Simulation summary

With rev-vdW-DF2, we obtain for K2MgPdF6 [C2/m, #12] (spin polarization neglected) a theoretical VBM–CBM gap of 1.88 eV. Calculations on Ca3Pd2H7 [Immm, #71] with r2SCAN+rVV10 yield a mass density of 4.17 g cm⁻³, a cohesive energy per atom of 3.25 eV per atom and a density of states at the Fermi level of 0.176 per eV per atom. Calculations on RaGe2Br6 [P4/mmm] with r2SCAN+rVV10 yield a mass density of 4.37 g cm⁻³, a formation energy with respect to competing phases of 78 meV per atom and a cohesive energy per atom of 3.21 eV per atom. Calculations on KPdBr4F [P4/mcc, #124] with r2SCAN+rVV10 yield a theoretical VBM–CBM gap of 0.00 eV. Calculations on CaGa2Ge2O8 [P21/c, #14] with r²SCAN yield a mass density of 4.15 g cm⁻³, a formation energy with respect to competing phases of 39 meV per atom and a cohesive energy per atom of 5.12 eV per atom. Calculations on CsCu2O(OH) [Cm, #8] with r2SCAN+rVV10 yield a net spin moment of 0.00 μB per atom. With r²SCAN, we obtain for Li2Be3Si [P-3] a ΔEf of -0.08 eV per atom. With r²SCAN, we obtain for Na2CoInH6 [Fm-3m] a mass density of 3.58 g cm⁻³, a formation energy with respect to competing phases of 109 meV per atom and a cohesive energy per atom of 2.43 eV per atom.